DFT results

[DFT-PBEsol] GaAl4N2P3 [I-4m2]: bulk modulus = 114 GPa